formula; symmetry; theory; average volume per atom [Å^3/atom]
Hg₆Se₃TeS₂; P2; r2SCAN; 27.5
AuCuAl2; P-3m1; PBEsol; 16.5